Calculated properties

formula & symmetry & case & functional & remark & result \\
\hline
free pair of neutral phosphorus and gallium atoms & - & lowest electronic state identified & scalar-relativistic r²SCAN & - & highest occupied orbital eigenvalue εH at 1.1 Å -7.56 eV; highest occupied orbital eigenvalue εH at 1.2 Å -7.25 eV; highest occupied orbital eigenvalue εH at 1.3 Å -6.95 eV; highest occupied orbital eigenvalue εH at 1.4 Å -6.68 eV; highest occupied orbital eigenvalue εH at 1.5 Å -6.43 eV; highest occupied orbital eigenvalue εH at 1.6 Å -6.20 eV \\
3C-silicon carbide & F4̄3m, cubic & beryllium-on-carbon substitution (Be_C), neutral defect with 2 unpaired electrons & DFT (PBEsol) & from a small supercell, whose images affect the defect strongly & minimum beryllium–silicon separation r_min 2.02 Å; radial force constant of the shortest Be–Si pair 9.9 eV/Å²; Be–Si distance to the 2nd nearest Si atom 2.03 Å; k_stretch(Be–Si) for the 2nd closest Si atom to Be 10.9 eV/Å²; distance from Be to each of its 3rd to 4th closest Si neighbors 2.06 Å; Be–Si bond-stretching force constant k (3rd–4th closest Si atoms) 9.3 eV/Å² \\
NH₃ attack on Si(OH)₃-OH in water with cleavage of the Si-O bond & - & 3 added explicit waters, c(etchant) = 1 mol/L, along the associative path & r²SCAN-D4/SMD//B3LYP-D4 & this method missed its lab check & Gibbs energy change ΔG for forming the prereaction complex from the separated reactants at 25 °C 4.3 kJ mol⁻¹; activation free energy from the separated reactants to the first transition state (Si–N bond formation) at 25 °C 53.6 kJ mol⁻¹; Gibbs energy change from the separated reactants to the first intermediate (adduct) at 25 °C 39.2 kJ mol⁻¹; Gibbs energy ΔG of the 2nd intermediate (addition complex) relative to the infinitely separated reactants at 25 °C 94.0 kJ mol⁻¹; product-complex free energy at 25 °C, referenced to the free reactants 44.4 kJ mol⁻¹ \\
gas-phase reaction PCl2(NCO) → PCl2 + NCO & - & - & CCSD(T)//PBE0-D3(BJ) & not checked against measurements & bond dissociation enthalpy at 298 K 342.7 kJ mol⁻¹ \\
bare (100) face of TiN & - & full inhibitor layer of diethyl sulfide (bound by Et2S → C2H5S* + C2H5*), 1.78 nm² supercell, coverage of 2.2 molecules/nm² & RPBE//r²SCAN+rVV10 & r2SCAN+rVV10 missed its lab check on layers' densities and losses & average energy change of the reaction per molecule 0.30 eV; adsorption reaction energy of the weakest-bound molecule in the layer (negative = exothermic) 0.80 eV \\
Zr in place of one Mo atom in the top plane of the Mo(110) surface & - & - & RPBE on rescaled rev-vdW-DF2 geometries & the same calculation in rev-vdW-DF2 missed its lab check on pure metals & E_sub (Zr replacing Mo, solid Zr and Mo as references) -1.03 eV; impurity segregation energy, E(this site) − E(same site type 4.4 Å deep) -0.84 eV \\
(001) surface of brookite (Pbca) TiO2 & - & long axis a, bare, lowest termination found & r²SCAN+rVV10 & not checked against measurements & surface energy 1.40 J/m² \\
a-WO₃ surface (4.1 OH nm⁻²) representing the native oxide of tungsten & - & ethanol adsorbed, lateral cell area 1.46 nm², under 10 Pa of gas & transition-state theory on rev-vdW-DF2//r²SCAN+rVV10 & not checked against measurements; one patch of a glass that a learned potential made & log10(equilibrium coverage) of the molecularly adsorbed species at 250 °C, as a fraction of sites and with reactions neglected -5.9 \\
reaction Ir(acac)3* → Ir(CH3C(O)CC(CH3)O)(acac)2* + H* on Ir(111) precovered with 7.4 Si per nm² & - & 1.61 nm² cell, acac: acetylacetonate & rev-vdW-DF2 & this method missed its lab check on clean surfaces' barriers & reaction barrier measured from the adsorbed reactant 0.85 eV; transition-state level on the energy profile, with the gas-phase reactant as zero -1.29 eV; coverage-induced shift of the transition-state energy from its clean-surface value, both relative to the gas phase 0.44 eV \\
bare ruthenium(0001) & - & reaction MoCl5 → MoCl4* + Cl* at a full inhibitor layer of butylphosphonic acid (bound by BuPO3H2 → PC4H10O3* + ½ H2; 5.7 per nm²), lateral cell area 1.57 nm², under 10 Pa of gas & transition-state theory on rev-vdW-DF2//r²SCAN+rVV10 & not checked against measurements; each molecule is taken to wait as the bound ion; from a constrained structure, not a true saddle; the adsorbed precursor is ionized, so this holds only at about one per cell; the inhibitors move aside, over an unknown barrier; the reference layer relaxed to a lower form; with estimated vibrations & log10 k_fwd (k_fwd in s⁻¹, adsorbed reactant) at 400 °C -33.4 \\
Ru₂Si & Pnma, orthorhombic & Ru-rich by 0.2 at.% & r²SCAN + dilute-defect thermodynamics & this method missed its lab check on diffusion in compounds & effective activation energy for Ru vacancy-mediated diffusion along the a axis at 300 °C (formation + migration) 3.59 eV; effective activation energy for Si vacancy-mediated diffusion along the a axis at 300 °C (formation + migration) 4.40 eV \\
a free-standing (101) film of 8 cation layers cut from polar orthorhombic (Pca21) Hf0.5Zr0.5O2 & - & polar axis c, Hf and Zr in alternate planes, with 2 × (O replaced by 2 F) on each face per 37 Å² cell & PBEsol on r²SCAN+rVV10 geometries & not checked against measurements; it may have no barrier to the lower form; only metastable & ΔE_vac (P+ surface minus P− surface) -1.67 eV \\
reduced-density amorphous InGaZnO₄ (ρ = 5.53 g cm⁻³) & - & O atom (neighbours Zn at 2.00 Å (which has 4 O), Zn at 2.00 Å (4 O), Zn at 2.06 Å (4 O), Zn at 2.15 Å (4 O), Zn at 2.31 Å (4 O)), defect-free, melt-quenched sample 4, broadened by 1 eV, energy scale aligned to the experimental peak of ZnO & LAK with a full core hole on r²SCAN geometries & not checked against measurements; a learned potential made the glass & O K-edge XAS peak cross-section (1st of 3 peaks) 1.26 Mb; cross section at the 2nd of 3 maxima in the O K-edge NEXAFS 0.99 Mb; absolute height of the 3rd of 3 oxygen K-edge absorption peaks 0.65 Mb \\
initially unpassivated palladium (110) surface with chlorine adsorbed to an areal density of 4.7 atoms/nm² & - & removal of one surface atom as PdCl2(g), cell area 0.86 nm² & rev-vdW-DF2//r²SCAN+rVV10 & not checked against measurements; an upper bound; its electronic state is in doubt; r2SCAN+rVV10's magnetism here may be an artefact & lowest removal energy found among the sites, with any ligands supplied by the surface 4.96 eV \\
O vacancy near the interface of HfO₂ on SiO₂ on Si(110) & - & interface 1: SiO₂ on upper Si(110) face, distance into amorphous SiO₂: 2.5 Å, nearest neighbors of site: 2 Si & HSE06 hybrid DFT & one site in one model; shallow levels aren't counted & stable charge state throughout the Si band gap 0.00 e \\
amorphous Si₃₆N₂₂C₂₈H₅₄ (SiCN:H, [H] = 39 at.%) & - & reaction Si-N + HF → Si-F + H-N of one molecule with one Si-N bond, one reaction site chosen for a low transition state: 1.76 Å bond, attacked Si with 1 H, 1 N and 2 C nearest neighbors, leaving N 3-fold coordinated by Si at 106° and 117° to the bond & r²SCAN+rVV10 & this method missed its lab check on reaction energies; the glass is a bond-switching model & ΔG_rxn (25 °C, each gas at 1 bar) -0.79 eV; ΔG_rxn (400 °C, each gas at 1 bar) -0.24 eV; ΔG_rxn (900 °C, each gas at 1 bar) 0.47 eV \\